Simulation summary

| Formula | Space group | System | Method | Remark | Substitutional energy [eV] |
|---|---|---|---|---|---|
| Pb4SSe2Te | P2/m | Sb substituting for Te, 1 in 4 | DFT-PBEsol | doubtful | 1.2 |